DFT results

Pt(111) on BaSO4(100) (baryte structure) was studied in r2SCAN+rVV10 (remark: this method failed a lab check: a work of adhesion's change between two substrates), where its work of interfacial separation per unit area equals 0.54 J/m^2, its W_adh (upper limit 2 × metal surface energy) equals 0.54 J/m^2 and its contact angle θ equals 138 deg.
the BiGa0.75Sc0.25O3–SrTiO3 heterointerface grown on BiGa0.75Sc0.25O3(001) was studied in a dielectric-dependent hybrid+SOC (remark: this method failed a lab check: barrier for electrons), where its ΔE_c (SrTiO3 relative to BiGa0.75Sc0.25O3) equals -0.505 eV.
Within r2SCAN+rVV10, the GeS (100) (Pnma)/MoS2 (0001) (R3m) interface is found to have an interface separation energy of 0.42 J/m^2, a shortest interfacial contact distance of 3.27 Å and an interfacial dipole energy of -0.14 eV.
Within DFT-r2SCAN, ZrGa on a 3C-SiC (001) substrate is found to have an interfacial energy of 2.17 J/m^2.
Within r2SCAN+rVV10, cubic perovskite-structured SrMoO3 (110) covered by In (101) is found to have a work of interfacial separation per unit area of 0.98 J/m^2, a W_adh (upper limit 2 × metal surface energy) of 0.98 J/m^2, a contact angle θ of 26 deg and a film–substrate separation of 2.24 Å.
Within a dielectric-dependent hybrid+SOC, the PbHfO3–BiInO3 heterointerface grown on BiInO3(001) is found to have a ΔE_v (PbHfO3 relative to BiInO3) of 0.018 eV, a theoretical bandgap of PbHfO3 of 3.618 eV and a theoretical bandgap of BiInO3 of 3.432 eV.
ML MoS2 supported on Mo (110) was studied in r2SCAN+rVV10, where its unrelaxed interfacial cleavage energy equals 1.869 J/m^2, its vertical separation d_z at the interface equals 2.345 Å, its work function Φ of the contact equals 4.700 eV and its vacuum-level shift ΔE_vac upon sheet adsorption equals 0.171 eV.
Within r2SCAN+rVV10, the ErSb (100) (Fm-3m)/Ag2SiS3 (001) (P2_1/c) interface is found to have a shortest interfacial contact distance of 2.69 Å and an interfacial dipole energy of -0.30 eV.
Within r2SCAN+rVV10, rock salt-structured NaF (001) covered by Al3Sc (111) is found to have a film–substrate separation of 2.41 Å.
the MgAl2O4 (110) (Fd-3m)/BaTiO3 (110) (P4mm) interface was studied in r2SCAN+rVV10, where its interface separation energy equals 2.73 J/m^2, its shortest interfacial contact distance equals 1.83 Å and its interfacial dipole energy equals 0.52 eV.
Al in place of Si at the interface of SiO2 on 4H-SiC(0001) (1.74×10¹⁴ per cm²) was studied in DFT-HSE06 (remark: energies inside the insulator are largely the cost of charging the slab; an idealized interface; this method failed its lab check), where its substitutional site energy on the Si site in the interior of 4H-SiC, relative to the main interface site equals 0.49 eV and its substitutional site energy at Si in the 4H-SiC atomic layer nearest the interface, measured from the main interface site equals 0.00 eV.
the TiAl (110) (P4/mmm)/LaAlO3 (110) (Pm-3m) interface was studied in r2SCAN+rVV10, where its shortest interfacial contact distance equals 1.89 Å and its interfacial dipole energy equals 0.75 eV.
Within DFT-r2SCAN, 4H-SiC covered by amorphous Ti0.6Si0.4O2 (remark: a learned potential made the glass) is found to have a density ρ of the insulating film of 2.701 g cm⁻³ and an optical permittivity of the dielectric of 3.243.
the Y2BiO2 (103) (I4/mmm)/LaCuO2 (01-12) (R-3m) interface was studied in r2SCAN+rVV10 (remark: this method failed a lab check: work of separation), where its interface separation energy equals 1.11 J/m^2.
Within r2SCAN+rVV10, Mo(110) on In2O3(0001) (corundum structure) is found to have a film–substrate separation of 1.96 Å.
Within DFT-r2SCAN, Ni3Ge on a BAs (110) substrate is found to have an interfacial energy of 1.00 J/m^2.
Within r2SCAN+rVV10, the ZnSe (110) (F-43m)/Ge2ON2 (110) (Cmc2_1) interface is found to have an interface separation energy of 0.60 J/m^2, a shortest interfacial contact distance of 1.96 Å and an interfacial dipole energy of -0.67 eV.
Within DFT-r2SCAN, PtSi(001)/Si(001) interface with In substituted for Si (0.84×10¹⁴ cm⁻²) (remark: the Fermi level reaches a band edge; an idealized interface; this method failed its lab check) is found to have an electron Schottky barrier height shift, doped minus undoped of -0.04 eV.
PtSi on Si(111), with segregated Ba was studied in DFT-r2SCAN, where its interfacial energy equals 0.59 J/m^2.
Within r2SCAN with HSE06 band edges, crystalline Hf3WN4 on amorphous HfO2 (remark: a learned potential made the glass; doubtful) is found to have a p-type SBH of 3.475 eV.
Within DFT-r2SCAN, Mo3Ga on a Ge (110) substrate is found to have an interfacial energy of 1.36 J/m^2.
the TaSi/amorphous ZrO2 interface was studied in DFT-r2SCAN (remark: a learned potential made the glass), where its Φ_m,vac (separated metal slab) equals 4.270 eV and its work of separation with slabs frozen at the interface geometry equals 2.040 J/m^2.
Within DFT-r2SCAN, aluminum replacing germanium at the interface between NiGe(010) and Ge(001) (1.55×10¹⁴ cm⁻²) (remark: the Fermi level reaches a band edge; a lone dopant may differ; an idealized interface; this method failed its lab check) is found to have an n-type Schottky barrier Φ_Bn of 0.37 eV and a hole barrier height of -0.01 eV.
the TbTe (100) (Fm-3m)/Te (10-10) (P3_121) interface was studied in r2SCAN+rVV10 (remark: this method failed a lab check: work of separation), where its interface separation energy equals 1.58 J/m^2.
Within r2SCAN with HSE06 band edges, ZrH on an AlGaN2 (10-10) substrate (remark: this method failed its lab check) is found to have an n-type SBH of 1.43 eV and a p-type SBH of 2.75 eV.
Within r2SCAN+rVV10 with HSE06 band edges, a PtSe2 (0001) (P-3m1) contact on NbBO4 (100) (I4_1/amd) (remark: this method failed a lab check: a barrier's change between two metals on one substrate) is found to have an n-type SBH of 0.52 eV and a p-type SBH of 3.78 eV.
Within DFT-r2SCAN, ScPd2Ga on a 6H-SiC (000-1) substrate is found to have an interfacial energy of 1.40 J/m^2.
ML MoS2 covered by amorphous Al0.6Si0.4O1.7 was studied in r2SCAN with hybrid band edges (remark: a learned potential made the glass; this method failed its lab check), where its ΔE_c (Al0.6Si0.4O1.7 relative to MoS2) equals 2.426 eV and its ΔE_v (MoS2 relative to Al0.6Si0.4O1.7) equals 3.625 eV.
the YF3 (010) (Pnma)/NbN (100) (Fm-3m) interface was studied in r2SCAN+rVV10 (remark: an idealized interface; this method failed its lab check), where its ion-relaxed inverse interfacial capacitance C_i⁻¹ equals -0.5 m²/F and its interface contribution to EOT (relaxed ions) equals -0.2 Å.
Within r2SCAN+rVV10, the Mn3Ga (112) (I4/mmm)/Al2O3 (01-12) (R-3c) interface (remark: this method failed a lab check: work of separation) is found to have an interface separation energy of 1.30 J/m^2.
Within r2SCAN+rVV10 with HSE06 band edges, P-3m1 MgI2(0001) on P-3m1 La2O3(01-11) is found to have a ΔE_v (MgI2 relative to La2O3) of -0.84 eV and a ΔE_c (MgI2 relative to La2O3) of -1.97 eV.
Within r2SCAN with hybrid band edges, amorphous Ta0.7Mg0.3O2.05 on GaN (remark: a learned potential made the glass; this method failed a lab check: barrier for electrons) is found to have a ΔE_c (Ta0.7Mg0.3O2.05 relative to GaN) of 1.554 eV.